Calculated properties

AlOs (Pm-3m, No. 221), vacancy-mediated K diffusion, substitutional on the Al site, paired with an Al vacancy, chemical potentials limited by the elemental phases or spontaneous vacancy formation, competing compounds neglected by RPBE on r²SCAN geometries (remark: the same calculation in r2SCAN missed its lab check; diffusion in real samples may be far faster) => E_a for diffusion, equilibrium c_v, Os-rich 3.92 eV, E_a for diffusion, equilibrium c_v, Al-rich 4.65 eV
Al3Ni2 (P-3m1, No. 164), vacancy-mediated In diffusion, substitutional on the Al site, paired with an Al vacancy, chemical potentials limited by the elemental phases or spontaneous vacancy formation, competing compounds neglected by optB86b-vdW on r²SCAN geometries (remark: the same calculation in r2SCAN missed its lab check; an upper bound; diffusion in real samples may be far faster) => E_a for diffusion, equilibrium c_v, Ni-rich 2.48 eV, E_a for diffusion, equilibrium c_v, Al-rich 3.51 eV
Ni3Si (Pm-3m), Be migration by the vacancy mechanism, on Ni's site, paired with a vacancy of Ni, rich limits set by the pure elements or spontaneous vacancies, ignoring other compounds by RPBE on r²SCAN geometries (remark: the same calculation in r2SCAN missed its lab check; an upper bound; diffusion in real samples may be far faster) => E_a for diffusion, equilibrium c_v, Ni-rich 2.29 eV, E_a for diffusion, equilibrium c_v, Si-rich 1.72 eV
Al3Sc (Pm-3m), K migration by the vacancy mechanism, on Al's site, paired with a vacancy of Al, rich limits set by the pure elements or spontaneous vacancies, ignoring other compounds by PBEsol on r²SCAN geometries (remark: the same calculation in r2SCAN missed its lab check; diffusion in real samples may be far faster) => E_a for diffusion, equilibrium c_v, Al-rich 2.37 eV, E_a for diffusion, equilibrium c_v, Sc-rich 1.74 eV
RhSi (Pnma), Mo migration by the vacancy mechanism, on Rh's site, paired with a vacancy of Rh, axes b < a < c, rich limits set by the pure elements or spontaneous vacancies, ignoring other compounds by RPBE on r²SCAN geometries (remark: the same calculation in r2SCAN missed its lab check; an upper bound; diffusion in real samples may be far faster) => E_a for diffusion, equilibrium c_v, Rh-rich 5.05 eV, E_a for diffusion, equilibrium c_v, Si-rich 3.47 eV
Os (P63/mmc), V migration by the vacancy mechanism, on Os's site, paired with a vacancy of Os by optB86b-vdW on r²SCAN geometries (remark: the same calculation in r2SCAN missed its lab check on differences between solutes) => diffusion activation energy at the equilibrium vacancy concentration 6.34 eV, E_a for diffusion at constant c_v 3.03 eV
tungsten carbide (P-6m2, No. 187), vacancy-mediated vanadium diffusion, substitutional on the W site, paired with a W vacancy, chemical potentials limited by the elemental phases or spontaneous vacancy formation, competing compounds neglected by r²SCAN (remark: this method missed its lab check; diffusion in real samples may be far faster) => E_a for diffusion, equilibrium c_v, W-rich 10.01 eV, E_a for diffusion, equilibrium c_v, C-rich 9.55 eV
niobium disilicide (P6_222, No. 180), vacancy-mediated Ni diffusion, substitutional on the Si site, paired with a Si vacancy, chemical potentials limited by the elemental phases or spontaneous vacancy formation, competing compounds neglected by optB86b-vdW on r²SCAN geometries (remark: the same calculation in r2SCAN missed its lab check; diffusion in real samples may be far faster) => E_a for diffusion, equilibrium c_v, Nb-rich 2.42 eV, E_a for diffusion, equilibrium c_v, Si-rich 3.22 eV
nickel monoaluminide (Pm-3m, No. 221), vacancy-mediated La diffusion, substitutional on the Ni site, paired with a Ni vacancy, chemical potentials limited by the elemental phases or spontaneous vacancy formation, competing compounds neglected by RPBE on r²SCAN geometries (remark: the same calculation in r2SCAN missed its lab check; may not be converged with the cell's size; diffusion in real samples may be far faster) => E_a for diffusion, equilibrium c_v, Ni-rich 2.30 eV, E_a for diffusion, equilibrium c_v, Al-rich 1.26 eV
AlSc (Pm-3m, No. 221), vacancy-mediated W diffusion, substitutional on the Al site, paired with an Al vacancy, chemical potentials limited by the elemental phases or spontaneous vacancy formation, competing compounds neglected by PBEsol on r²SCAN geometries (remark: the same calculation in r2SCAN missed its lab check; the whole cell distorts, so it may depend on the cell's size; an upper bound; diffusion in real samples may be far faster) => E_a for diffusion, equilibrium c_v, Sc-rich 3.56 eV, E_a for diffusion, equilibrium c_v, Al-rich 4.50 eV
rhodium aluminide (Pm-3m, No. 221), vacancy-mediated Mn diffusion, substitutional on the Al site, paired with an Al vacancy, chemical potentials limited by the elemental phases or spontaneous vacancy formation, competing compounds neglected by RPBE on r²SCAN geometries (remark: the same calculation in r2SCAN missed its lab check; diffusion in real samples may be far faster) => E_a for diffusion, equilibrium c_v, Rh-rich 2.46 eV, E_a for diffusion, equilibrium c_v, Al-rich 4.04 eV
trimolybdenum silicide (Pm-3n, No. 223), vacancy-mediated Pt diffusion, substitutional on the Mo site, paired with a Mo vacancy, chemical potentials limited by the elemental phases or spontaneous vacancy formation, competing compounds neglected by PBEsol on r²SCAN geometries (remark: the same calculation in r2SCAN missed its lab check; an upper bound; diffusion in real samples may be far faster) => E_a for diffusion, equilibrium c_v, Mo-rich 4.11 eV, E_a for diffusion, equilibrium c_v, Si-rich 3.61 eV